First-principles data

We ran DD-PBE0 on HSE06 geometries on a nearest-neighbor Ga_Si–Ga_Si pair in α-quartz silicon dioxide (charge -1, spin 1/2, about C1 symmetry, nucleus: Si with 4 O at 1.59 to 1.62 Å, 3.99 Å from the atom with the most spin) and found that its net spin on the atom (in its Voronoi cell) is 0.000 electrons.
We ran DD-r²SCAN on a nearest-neighbor V_Te–V_Te pair in sphalerite zinc telluride (lowest-energy configuration for each charge state) (remark: not checked against measurements) and found that its relaxation volume (charge +2, Fermi level at the valence band top) is 20.6 Å³, its relaxation volume (charge +2, Fermi level at the conduction band bottom) is 54.4 Å³, its slope of the formation energy with tensile biaxial strain in the (001) plane (charge +2, Fermi level at the valence band top, minimum over orientations) is -61 meV/%, its slope of the formation energy with tensile biaxial strain in the (001) plane (charge +2, Fermi level at the valence band top, maximum over orientations) is -59 meV/%, its slope of the formation energy with tensile strain under uniaxial stress along [110] (charge +2, Fermi level at the valence band top, minimum over orientations) is -51 meV/% and its slope of the formation energy with tensile strain under uniaxial stress along [110] (charge +2, Fermi level at the valence band top, maximum over orientations) is -10 meV/%.
We ran HSE06 on r²SCAN geometries on an O atom (bonded to 1 In, 2 Ga and 1 Zn; 3.63 Å from the defect) at interstitial H (charge -1; as H on metal; nearest metals Zn at 1.7 Å, Zn at 1.7 Å, Ga at 2.9 Å, Zn at 3.1 Å and Ga at 3.4 Å) in In-Ga-Zn oxide (amorphous, 1:3:6 metal atomic ratio) (remark: such values missed their lab check; a learned potential made the glass; usually not the lowest form at this charge) and found that its quadrupole coupling C_Q of ¹⁷O is -2.22 MHz.
When Cd-substituted wurtzite ZnO (8.33% cation-site substitution) ((0001) film, εxx = εyy = -2%, single SQS cell (Zn44Cd4O48)) is calculated with DFT-r2SCAN (remark: the same calculation in r2SCAN+rVV10 missed its lab check), the optical permittivity perpendicular to c is 4.50 and the optical permittivity along c is 4.67.
When the point defect Mg_Hf in tetragonal hafnium dioxide (under the most favourable growth conditions for the dopant, Δμ_Mg = -4.85 eV and Δμ_Hf = -9.07 eV relative to the elemental phases) is calculated with r²SCAN with HSE06 band edges (remark: not checked against measurements), the formation energy with Fermi level at valence band top (charge +2) is -0.24 eV and the formation energy with Fermi level at valence band top (charge +1) is 1.68 eV.
When O_i in a-In-Zn-O (In:Zn = 5:1) (at a site where it rests at charge 0 as a peroxide ion, with O bonded to In at 2.31 Å, In at 2.36 Å, In at 2.42 Å, and O bonded to Zn at 2.06 Å, In at 2.20 Å, In at 2.39 Å) is calculated with HISS (remark: a learned potential made the glass; not checked against measurements, and a related check on crystals missed; a single hole may be bound too weakly; one site in one model; a lower form of another sort isn't counted), the transition level below conduction band (0/-1) is -0.08 eV, the transition level below conduction band (-1/-2) is 1.43 eV and the transition level above valence band (-1/-2) is 1.49 eV.
When a nearest-neighbor Li_Ga–Si_Ga pair in monoclinic gallia (charge +1, spin 1, on the Ga site with 4 O at a mean 1.84 Å and the Ga site with 4 O at a mean 1.84 Å, about C1 symmetry, nucleus: Ga with 6 O at 1.93 to 2.07 Å, 2.03 Å from the atom with the most spin) is calculated with r²SCAN on HSE06 geometries, the quadrupole coupling eQVzz/h of ⁶⁹Ga is 12.5 MHz and the net spin on the atom (in its Voronoi cell) is -0.008 electrons.
When Si on Al's site next to Ti on Al's site in wurtzite AlN [P63mc] (charge -1, spin 3/2, about C1 symmetry, nucleus: Al with 4 N at 1.82 to 1.91 Å, 3.32 Å from the atom with the most spin) is calculated with r²SCAN on HSE06 geometries, the quadrupole coupling eQVzz/h of ²⁷Al is -5.91 MHz and the net spin on the atom (in its Voronoi cell) is 0.014 electrons.